Computed values

At the r2SCAN level, CuAgIn₄Sb₂Se₄ (C222) shows a spectral reflectance at 589 nm of 28.11 %, a RI at 589 nm of 3.095, a 589 nm extinction coefficient of 0.670, a RI at 193 nm of 1.247 and a 193 nm extinction coefficient of 1.895. According to PBEsol, W₂CoPt₅ (Amm2) has a spectral reflectance at 589 nm of 61.24 %, a RI at 589 nm of 4.337, a 589 nm extinction coefficient of 4.034, a RI at 193 nm of 1.399 and a 193 nm extinction coefficient of 2.145. According to r2SCAN, Au₃Ag (Pmm2) has a spectral reflectance at 589 nm of 79.78 %, a RI at 589 nm of 0.627, a 589 nm extinction coefficient of 3.124, a RI at 193 nm of 1.364 and a 193 nm extinction coefficient of 1.334. According to TM, ScPtSn (P-62m) has a spectral reflectance at 589 nm of 52.91 %, a RI at 589 nm of 4.173, a 589 nm extinction coefficient of 2.948, a RI at 193 nm of 1.480 and a 193 nm extinction coefficient of 2.403. At the MS-B86bl level, Hf₂Ti₂P₅ (C2/m) shows a spectral reflectance at 589 nm of 46.34 %, a RI at 589 nm of 3.243, a 589 nm extinction coefficient of 2.484, a RI at 193 nm of 1.630 and a 193 nm extinction coefficient of 2.179. According to r2SCAN, Sn₄S₇O (R3) has a spectral reflectance at 589 nm of 37.65 %, a RI at 589 nm of 3.487, a RI at 193 nm of 2.070 and a 193 nm extinction coefficient of 2.326. According to r2SCAN, V substituting for Co in C15 NbCo2 (Fd-3m) (1 in 16) (remark: doubtful: two programs disagree under PBEsol) has a spectral reflectance at 589 nm of 59.91 %, a 589 nm extinction coefficient of 3.759 and a 193 nm extinction coefficient of 2.612. At the HSE06 level, Zn4AlIn3N4O4 (P1) shows a spectral reflectance at 589 nm of 19.34 %, a RI at 589 nm of 2.550, a 589 nm extinction coefficient of 0.206, a RI at 193 nm of 2.278 and a 193 nm extinction coefficient of 0.788.